Calculated properties

Crystal, Symmetry, Functional, Shear modulus [GPa], Young's modulus [GPa]
rhombohedral HfZr3C2, R-3m, r²SCAN, 74.5, 189
NiBe4Al, F-43m, r²SCAN, 152, 340
hexagonal Nb3Te4, P6_3/m, r²SCAN, 39, 97
LiZn2GaSe4, I-42m, r²SCAN, 25, 65
trigonal Rb2LiAlH6, P-3m1, r²SCAN, 14, 33
Ni5O4(AsO4)2, P-1, r²SCAN, 59, 151
orthorhombic LaO(O2), Cmcm, r2SCAN+rVV10, 44, 116
cubic Li3HgN, Pm-3m, r²SCAN, 32, 79
NiAs-type RhBi, -, r²SCAN, 46, 124
orthorhombic HgGeTe, Pnma, r2SCAN+rVV10, 17, 44
beta-Nb2N, P-31m, r²SCAN, 135, 348
rhombohedral Tl2BiSbTe4, R-3m, r2SCAN+rVV10, 21, 53